DFT results

4H-Ag, ε$_{biax}$ = -2% in the (0001) plane / DFT (r2SCAN) (remark: doubtful) / energy relative to the unstrained cell: 8.920 meV/atom
triclinic Ag$_2$Hg$_4$B$_2$Se$_3$S$_5$ (P1) / DFT (r2SCAN) / formation energy: -0.26 eV per atom
rhombohedral GaAlN$_2$ (R3m), uniaxial strain ε = +1% along [11$\bar{2}$0] / DFT (r2SCAN) / energy relative to the unstrained cell: 1.017 meV/atom / uniaxial stress, positive in tension: 3.072 GPa
LuScIn2N4 (P2/m) / DFT (PBEsol) / static dielectric constant: 44.1
cubic Ca2ScRuO6 (Fm-3m) / DFT (PBEsol) (remark: not the ground state) / magnetic moment: 0.22 μB per atom
hexagonal Mg$_3$RuGa$_3$Ge$_2$ (P$\bar{6}$2m) / MACE-MPA-0 (machine-learned potential) / volume: 17.7 Å³ per atom
trigonal Ti$_3$SeS$_5$ (P31m) / r2SCAN+D3(BJ) / volume: 19.6 Å³ per atom
cubic Sr$_2$TiPbO$_6$ (Fm$\bar{3}$m) / DFT (r2SCAN) (remark: without LO-TO splitting) / highest zone-center phonon: 807 cm⁻¹
monoclinic SiSSe (C2/m), at 2 gigapascals / HSE06+D3 (remark: without LO-TO splitting) / highest zone-center phonon: 597 cm⁻¹
rhombohedral In$_7$N$_2$P$_4$As (R3m) / DFT (PBEsol) (remark: without LO-TO splitting) / highest zone-center phonon: 500 cm⁻¹
orthorhombic Zr$_3$NiO (Cmcm), ε$_{biax}$ = -1% in the (001) plane / DFT (r2SCAN) / longest distance from Ni to its first shell of neighbours: 2.641 Å / strain normal to the (001) plane: 0.748 %
tetragonal LuRhAu$_2$ (P4/mmm) / DFT (r2SCAN) / lowest optical phonon at the zone centre (negative if imaginary): 94.18 cm⁻¹